ordered In0.75Al0.25As [R3m] (uniaxial [11-20] strain of +2.4%) was studied in HSE12s, where its calculated direct gap E_g,dir equals 0.760 eV, its strain-induced change in total energy equals 4.221 meV per atom and its uniaxial tensile stress (negative in compression) equals 2.078 GPa.

ordered PtS0.5Se0.5 [P-4m2] (uniaxial [110] strain of -1%) was studied in WC, where its calculated direct gap E_g,dir equals 0.158 eV.